First-principles data

r2SCAN ΔSCF on HSE06 geometries gives an O atom (bonded to 2 Al at 1.75 to 1.76 Å and 1 Hf at 2.11 Å; 2.4 Å from the defect's centre; 0.9 Å into the amorphous Al2O3 from the interface) at interstitial H (charge -1; 0.2 Å into the amorphous HfO2 from the interface) in a stack of amorphous HfO<sub>2</sub> film on amorphous Al<sub>2</sub>O<sub>3</sub> (remark: atoms' shifts narrowly missed their lab check; one small model of the interface; includes a wider rearrangement of the stack) a ΔBE(O 1s) vs. the interior mean of defect-free amorphous Al<sub>2</sub>O<sub>3</sub> of 0.11 eV.

r2SCAN with a full core hole predicts that an O atom (neighbours Ga at 1.89 Å (which has 3 O), Ga at 1.89 Å (4 O), Zn at 1.95 Å (4 O); 3.06 Å from the defect) at an O vacancy (charge 0; the missing O was bonded to 3 Ga; nearest metals Ga at 1.3 Å, Ga at 1.8 Å, Ga at 2.9 Å, Zn at 3.4 Å and Ga at 3.5 Å) in non-crystalline Ga-Zn oxide of metal composition Ga:Zn = 2:1 (remark: such values missed their lab check; a learned potential made the glass; includes a lasting rearrangement of the glass) has a shift in the O K-edge absorption threshold with respect to the same atom without the defect of -0.42 eV and a shift of the intensity-weighted mean energy of the O K-edge absorption vs. the same atom with the defect absent of 0.15 eV.